DFT results

Ti8Mo2NiPt in I4/mmm
functional: r²SCAN
remark: doubtful: the cell and its end members may not have kept one structure
energy of mixing from Ti4MoNi and Ti4MoPt in the P4/mmm structure: -5.004 meV/atom